According to HSE06 on r2SCAN geometries, an O atom (bonded to 3 Ga and 1 Zn; to 2 Ga and 1 Zn without the defect; 2.88 Å from the defect) at an O vacancy (charge +2; the missing O was bonded to 2 Ga and 1 Zn; nearest metals Zn at 2.2 Å, Ga at 2.4 Å, Ga at 2.9 Å, Zn at 3.3 Å and Ga at 3.3 Å) in amorphous GaZnO_x (Ga/Zn = 5/1) (remark: such values missed their lab check; a learned potential made the glass; includes a lasting rearrangement of the glass) has a ¹⁷O NMR quadrupolar coupling parameter C_Q of 5.74 MHz.
According to HSE06 on r2SCAN geometries, an O atom (bonded to 1 In and 2 Ga at 1.80 to 2.18 Å) in amorphous InGaO_x (In/Ga = 1/5) (no defects, quench #6) (remark: such values missed their lab check; a learned potential made the glass) has a ¹⁷O NMR quadrupolar coupling parameter C_Q of 5.45 MHz.
According to r2SCAN, an O atom (bonded to 2 In, 1 Ga and 1 Zn; 2.86 Å from the defect) at interstitial H (charge +1; as a hydroxyl; nearest metals Zn at 2.4 Å, Ga at 2.4 Å, In at 2.4 Å, Zn at 2.6 Å and In at 2.7 Å) in amorphous 2:1:3 indium-gallium-zinc oxide (remark: such values missed their lab check; a learned potential made the glass; includes a lasting rearrangement of the glass) has a ¹⁷O NMR quadrupolar coupling parameter C_Q of 3.39 MHz and an asymmetry parameter of the nuclear quadrupole interaction of 0.31.
According to r2SCAN, an O atom (bonded to 3 In and 1 Zn; 2.52 Å from the defect) at interstitial H (charge +1; as a hydroxyl; nearest metals Zn at 2.5 Å, In at 2.5 Å, Ga at 2.7 Å, In at 2.7 Å and In at 2.9 Å) in amorphous 2:1:1 indium-gallium-zinc oxide (remark: such values missed their lab check; a learned potential made the glass; includes a lasting rearrangement of the glass) has a ¹⁷O NMR quadrupolar coupling parameter C_Q of 1.75 MHz and an asymmetry parameter of the nuclear quadrupole interaction of 0.12.
According to r2SCAN, an O atom (bonded to 2 In and 2 Ga; to 1 In and 2 Ga without the defect; 2.59 Å from the defect) at an O vacancy holding one H (charge -1; as H on metal; the missing O was bonded to 2 In and 1 Ga; nearest metals Ga at 1.5 Å, In at 2.0 Å, In at 2.6 Å, In at 3.2 Å and Ga at 3.2 Å) in amorphous In-Ga oxide (In:Ga = 2:1) (remark: such values missed their lab check; a learned potential made the glass; it may ionize in a larger cell; metals trap two of the electrons, and in HSE06 such forms are almost never as stable as charge +1) has a ¹⁷O NMR quadrupolar coupling parameter C_Q of -2.24 MHz and an asymmetry parameter of the nuclear quadrupole interaction of 0.38.
According to r2SCAN, an O atom (bonded to 1 In and 3 Zn at 1.96 to 2.16 Å) in amorphous InZnO_x (In/Zn = 1/3) (no defects, quench #6) (remark: such values missed their lab check; a learned potential made the glass) has a ¹⁷O NMR quadrupolar coupling parameter C_Q of 2.86 MHz and an asymmetry parameter of the nuclear quadrupole interaction of 0.45.
At the r2SCAN level, an O atom (bonded to 1 In and 2 Ga; 3.88 Å from the defect) (the higher in coupling of 2 such) at an O vacancy holding two H (charge +2; as one H on metal and a hydroxyl; the missing O was bonded to 2 Ga; nearest metals Ga at 1.8 Å, Ga at 2.0 Å, Ga at 2.7 Å, In at 3.3 Å and In at 3.5 Å) in amorphous InGaO_x (In/Ga = 1/2) (remark: such values missed their lab check; a learned potential made the glass) shows a ¹⁷O NMR quadrupolar coupling parameter C_Q of 5.44 MHz and an asymmetry parameter of the nuclear quadrupole interaction of 0.59.
At the HSE06 on r2SCAN geometries level, an O atom (bonded to 3 Ga; 3.30 Å from the defect) at an O vacancy (charge +2; the missing O was bonded to 3 Ga; nearest metals Ga at 2.0 Å, Ga at 2.2 Å, Ga at 2.3 Å, Ga at 3.2 Å and In at 3.5 Å) in amorphous InGaO_x (In/Ga = 1/1) (remark: such values missed their lab check; a learned potential made the glass) shows a ¹⁷O NMR quadrupolar coupling parameter C_Q of 6.80 MHz.
According to LAK on r2SCAN geometries, an O atom (bonded to 1 In, 2 Ga and 1 Zn; 2.96 Å from the defect) at an O vacancy holding one H (charge +1; as H on metal; the missing O was bonded to 1 In and 2 Ga; nearest metals Ga at 1.8 Å, Ga at 1.9 Å, In at 2.4 Å, Ga at 3.2 Å and Ga at 3.5 Å) in amorphous 1:4:1 indium-gallium-zinc oxide (remark: such values missed their lab check; a learned potential made the glass) has a ¹⁷O NMR quadrupolar coupling parameter C_Q of -4.19 MHz.
At the HSE06 on r2SCAN geometries level, an O atom (bonded to 4 In at 2.12 to 2.55 Å) in amorphous InZnO_x (In/Zn = 2/1) (no defects, quench #6) (remark: such values missed their lab check; a learned potential made the glass) shows a ¹⁷O NMR quadrupolar coupling parameter C_Q of 2.17 MHz.
At the HSE06 on r2SCAN geometries level, an O atom (bonded to 3 Ga; 3.90 Å from the defect) at interstitial H (charge -1; as H on metal; nearest metals Ga at 1.5 Å, Ga at 2.5 Å, Ga at 2.8 Å, Ga at 3.0 Å and Ga at 3.2 Å) in amorphous Ga2O3 (remark: such values missed their lab check; a learned potential made the glass; usually not the lowest form at this charge; includes a lasting rearrangement of the glass) shows a ¹⁷O NMR quadrupolar coupling parameter C_Q of 5.61 MHz.
At the HSE06 on r2SCAN geometries level, an O atom (bonded to 3 In and 1 Ga; 3.07 Å from the defect) at an O vacancy holding one H (charge +1; as H on metal; the missing O was bonded to 1 In and 2 Zn; nearest metals Zn at 1.9 Å, Zn at 2.0 Å, In at 2.1 Å, In at 3.3 Å and Ga at 3.4 Å) in amorphous 3:1:2 indium-gallium-zinc oxide (remark: such values missed their lab check; a learned potential made the glass) shows a ¹⁷O NMR quadrupolar coupling parameter C_Q of 3.58 MHz.
At the r2SCAN level, an O atom (bonded to 4 In; 3.22 Å from the defect) at an O vacancy holding two H (charge +2; as one H on metal and a hydroxyl; the missing O was bonded to 2 In and 1 Zn; nearest metals Zn at 1.8 Å, In at 2.2 Å, In at 2.5 Å, In at 3.4 Å and In at 3.4 Å) in amorphous In-Zn oxide (In:Zn = 5:1) (remark: such values missed their lab check; a learned potential made the glass) shows a ¹⁷O NMR quadrupolar coupling parameter C_Q of 1.66 MHz and an asymmetry parameter of the nuclear quadrupole interaction of 0.67.
At the LAK on r2SCAN geometries level, an O atom (bonded to 3 Ga; 3.03 Å from the defect) at interstitial H (charge -1; as H on metal; nearest metals Ga at 1.6 Å, Zn at 2.5 Å, Zn at 3.0 Å, Zn at 3.1 Å and Zn at 3.2 Å) in amorphous GaZnO_x (Ga/Zn = 2/1) (remark: such values missed their lab check; a learned potential made the glass; usually not the lowest form at this charge) shows a ¹⁷O NMR quadrupolar coupling parameter C_Q of 3.89 MHz.
According to r2SCAN, an O atom (bonded to 1 In and 2 Ga; 3.14 Å from the defect) at interstitial H (charge -1; as H on metal; nearest metals In at 1.9 Å, In at 2.0 Å, Ga at 3.0 Å, Ga at 3.2 Å and In at 3.4 Å) in amorphous In-Ga-Zn oxide (In:Ga:Zn = 2:3:1) (remark: such values missed their lab check; a learned potential made the glass; the structure isn't a minimum in HSE06; usually not the lowest form at this charge) has a ¹⁷O NMR quadrupolar coupling parameter C_Q of 5.43 MHz and an asymmetry parameter of the nuclear quadrupole interaction of 0.20.
According to LAK on r2SCAN geometries, an O atom (bonded to 2 Ga and 1 Zn; 1.99 Å from the defect) at an O vacancy (charge +2; the missing O was bonded to 2 Ga and 1 Zn; nearest metals Zn at 2.1 Å, Ga at 2.1 Å, Ga at 2.5 Å, Ga at 3.1 Å and Ga at 3.7 Å) in amorphous GaZnO_x (Ga/Zn = 1/1) (remark: such values missed their lab check; a learned potential made the glass; includes a lasting rearrangement of the glass) has a ¹⁷O NMR quadrupolar coupling parameter C_Q of -3.52 MHz.
At the LAK on r2SCAN geometries level, an O atom (bonded to 2 In and 2 Zn; 3.49 Å from the defect) at an O vacancy with one H 3.4 Å away (charge -1; as H on metal; the missing O was bonded to 1 Ga and 2 Zn; the metals nearest to the vacant site are Zn at 1.6 Å, Zn at 1.7 Å, Zn at 2.1 Å, Zn at 2.2 Å and Zn at 3.3 Å) in amorphous 1:1:4 indium-gallium-zinc oxide (remark: such values missed their lab check; a learned potential made the glass; it may ionize in a larger cell; metals trap two of the electrons, and in HSE06 such forms are almost never as stable as charge +1; includes a lasting rearrangement of the glass) shows a ¹⁷O NMR quadrupolar coupling parameter C_Q of -1.83 MHz.
According to LAK on r2SCAN geometries, an O atom (bonded to 3 In and 1 Ga; 3.31 Å from the defect) at interstitial H (charge -1; as H on metal; nearest metals Zn at 1.7 Å, Zn at 1.9 Å, In at 2.3 Å, Ga at 2.4 Å and Zn at 3.1 Å) in amorphous 5:1:3 indium-gallium-zinc oxide (remark: such values missed their lab check; a learned potential made the glass; usually not the lowest form at this charge) has a ¹⁷O NMR quadrupolar coupling parameter C_Q of 4.50 MHz.
According to r2SCAN, an O atom (bonded to 3 In; 2.70 Å from the defect) (the lower in coupling of 2 such) at an O vacancy with one H 2.1 Å away (charge -1; as H on metal; the missing O was bonded to 3 In and 1 Zn; the metals nearest to the vacant site are In at 1.6 Å, In at 1.8 Å, Zn at 2.4 Å, In at 2.8 Å and In at 3.5 Å) in amorphous 10:1:1 indium-gallium-zinc oxide (remark: such values missed their lab check; a learned potential made the glass; it may ionize in a larger cell; metals trap two of the electrons, and in HSE06 such forms are almost never as stable as charge +1) has a ¹⁷O NMR quadrupolar coupling parameter C_Q of 5.05 MHz and an asymmetry parameter of the nuclear quadrupole interaction of 0.24.
At the LAK on r2SCAN geometries level, an O atom (bonded to 1 In and 3 Zn; 2.70 Å from the defect) at interstitial H (charge +1; as a hydroxyl; nearest metals Zn at 2.4 Å, Zn at 2.4 Å, Zn at 2.5 Å, In at 2.7 Å and Zn at 2.7 Å) in amorphous InZnO_x (In/Zn = 1/5) (remark: such values missed their lab check; a learned potential made the glass) shows a ¹⁷O NMR quadrupolar coupling parameter C_Q of -2.40 MHz.
At the LAK on r2SCAN geometries level, an O atom (bonded to 2 In and 1 Ga; 3.34 Å from the defect) at interstitial H (charge -1; as a hydroxyl; nearest metals Ga at 2.7 Å, Ga at 2.7 Å, In at 2.8 Å, In at 2.8 Å and Ga at 3.2 Å) in amorphous In-Ga oxide (In:Ga = 3:1) (remark: such values missed their lab check; a learned potential made the glass; metals trap two of the electrons, and in HSE06 such forms are almost never as stable as charge +1; includes a lasting rearrangement of the glass) shows a ¹⁷O NMR quadrupolar coupling parameter C_Q of 4.78 MHz.
At the LAK on r2SCAN geometries level, an O atom (bonded to 4 In; 3.97 Å from the defect) at interstitial H (charge +1; as a hydroxyl; nearest metals Ga at 2.4 Å, Zn at 2.4 Å, Zn at 2.7 Å, In at 3.0 Å and In at 3.2 Å) in amorphous In-Ga-Zn oxide (In:Ga:Zn = 3:1:1) (remark: such values missed their lab check; a learned potential made the glass) shows a ¹⁷O NMR quadrupolar coupling parameter C_Q of -1.80 MHz.
At the HSE06 on r2SCAN geometries level, an O atom (bonded to 2 In and 1 Ga at 1.88 to 2.11 Å) in amorphous 3:2:1 indium-gallium-zinc oxide (no defects, quench #7) (remark: such values missed their lab check; a learned potential made the glass) shows a ¹⁷O NMR quadrupolar coupling parameter C_Q of 5.29 MHz.
At the LAK on r2SCAN geometries level, an O atom (bonded to 3 Zn; to 1 Ga and 3 Zn without the defect; 2.12 Å from the defect) at interstitial H (charge -1; as a hydroxyl; nearest metals Ga at 2.4 Å, Zn at 2.4 Å, Zn at 2.8 Å, Zn at 3.0 Å and Zn at 3.1 Å) in amorphous GaZnO_x (Ga/Zn = 1/5) (remark: such values missed their lab check; a learned potential made the glass; metals trap two of the electrons, and in HSE06 such forms are almost never as stable as charge +1; includes a lasting rearrangement of the glass; the sign means little, as η is near 1) shows a ¹⁷O NMR quadrupolar coupling parameter C_Q of -1.93 MHz.
At the r2SCAN level, an O atom (bonded to 2 Ga and 1 Zn; 3.50 Å from the defect) at an O vacancy holding two H (charge +2; as one H on metal and a hydroxyl; the missing O was bonded to 1 Ga and 3 Zn; nearest metals Zn at 1.8 Å, Zn at 1.9 Å, Ga at 2.2 Å, Zn at 2.9 Å and Ga at 3.3 Å) in amorphous In-Ga-Zn oxide (In:Ga:Zn = 1:3:2) (remark: such values missed their lab check; a learned potential made the glass) shows a ¹⁷O NMR quadrupolar coupling parameter C_Q of -4.15 MHz and an asymmetry parameter of the nuclear quadrupole interaction of 0.69.
According to HSE06 on r2SCAN geometries, an O atom (bonded to 1 Ga and 3 Zn; 2.65 Å from the defect) at an O vacancy (charge +2; the missing O was bonded to 1 Ga and 3 Zn; nearest metals Ga at 1.8 Å, Zn at 2.2 Å, Zn at 2.3 Å, Zn at 2.3 Å and Zn at 3.1 Å) in amorphous GaZnO_x (Ga/Zn = 1/2) (remark: such values missed their lab check; a learned potential made the glass) has a ¹⁷O NMR quadrupolar coupling parameter C_Q of 2.91 MHz.
According to HSE06 on r2SCAN geometries, an O atom (bonded to 2 In and 2 Zn at 1.93 to 2.35 Å) in amorphous In-Zn oxide (In:Zn = 1:2) (defect-free, quenched sample 4) (remark: such values missed their lab check; a learned potential made the glass) has a ¹⁷O NMR quadrupolar coupling parameter C_Q of 2.00 MHz.
At the HSE06 on r2SCAN geometries level, an O atom (bonded to 1 Ga and 3 Zn; 2.67 Å from the defect) at an O vacancy with one H 2.9 Å away (charge -1; as H on metal; the missing O was bonded to 1 Ga and 2 Zn; the metals nearest to the vacant site are Ga at 1.5 Å, Zn at 1.7 Å, Zn at 1.8 Å, Zn at 2.7 Å and Ga at 3.3 Å) in amorphous 1:3:6 indium-gallium-zinc oxide (remark: such values missed their lab check; a learned potential made the glass; metals trap two of the electrons, and in HSE06 such forms are almost never as stable as charge +1) shows a ¹⁷O NMR quadrupolar coupling parameter C_Q of 3.63 MHz.
According to HSE06 on r2SCAN geometries, an O atom (bonded to 1 In and 3 Zn at 1.96 to 2.11 Å) in amorphous InZnO_x (In/Zn = 1/1) (no defects, quench #6) (remark: such values missed their lab check; a learned potential made the glass) has a ¹⁷O NMR quadrupolar coupling parameter C_Q of 1.92 MHz.
At the HSE06 on r2SCAN geometries level, an O atom (bonded to 1 In, 1 Ga and 1 Zn at 1.82 to 2.08 Å) in amorphous 4:1:1 indium-gallium-zinc oxide (no defects, quench #5) (remark: such values missed their lab check; a learned potential made the glass) shows a ¹⁷O NMR quadrupolar coupling parameter C_Q of 4.48 MHz.
At the r2SCAN level, an O atom (bonded to 2 In and 1 Ga; 3.83 Å from the defect) at an O vacancy holding one H (charge +1; as H on metal; the missing O was bonded to 1 In and 2 Ga; nearest metals Ga at 1.9 Å, In at 2.1 Å, Ga at 2.4 Å, Zn at 2.8 Å and In at 3.6 Å) in amorphous 1:2:1 indium-gallium-zinc oxide (remark: such values missed their lab check; a learned potential made the glass) shows a ¹⁷O NMR quadrupolar coupling parameter C_Q of 5.04 MHz and an asymmetry parameter of the nuclear quadrupole interaction of 0.33.
At the r2SCAN level, an O atom (bonded to 1 In, 1 Ga and 2 Zn; 3.44 Å from the defect) at an O vacancy with one H 4.3 Å away (charge +1; as H on metal; the missing O was bonded to 2 In and 1 Ga; the metals nearest to the vacant site are Ga at 1.9 Å, In at 2.4 Å, In at 2.9 Å, Zn at 3.3 Å and Zn at 4.0 Å) in low-density a-InGaZnO₄ (ρ = 4.75 g/cm³) (remark: such values missed their lab check; a learned potential made the glass) shows a ¹⁷O NMR quadrupolar coupling parameter C_Q of -1.68 MHz and an asymmetry parameter of the nuclear quadrupole interaction of 0.47.